Calculated properties

Formula; Symmetry; Theory; Result
RbCuScS3; Cmcm; r²SCAN; occupied S 3p band centre relative to EF -2.39 eV
LaScNi2P2; P-3m1; r²SCAN; "occupied Ni 3d band centre relative to EF -2.11 eV; P 3p orbital occupancy per atom 4.0; occupied P 3p band centre relative to EF -3.97 eV"
Y2CrNiSi2C; Cm; r²SCAN; "occupied Si 3p band centre relative to EF -3.21 eV; C 2p orbital occupancy per atom 3.2; occupied C 2p band centre relative to EF -3.68 eV"
BaBi2CuS4; Cmcm; r²SCAN+rVV10; "occupied Cu 3d band centre relative to EF -2.95 eV; S 3p orbital occupancy per atom 4.9; occupied S 3p band centre relative to EF -4.23 eV"
Hf2Te3Se; P-3m1; r²SCAN+rVV10; occupied Se 4p band centre relative to EF -3.36 eV
Ni4AlAs3; P-6m2; r²SCAN; occupied As 4p band centre relative to EF -4.33 eV
Y8CAs4S3; R-3m; r²SCAN; "occupied As 4p band centre relative to EF -2.91 eV; S 3p orbital occupancy per atom 4.7; occupied S 3p band centre relative to EF -5.12 eV"
La2CoSb4; P-4m2; r²SCAN+rVV10; "occupied Sb 5s band centre relative to EF -9.17 eV; Sb 5p orbital occupancy per atom 3.5; occupied Sb 5p band centre relative to EF -2.49 eV"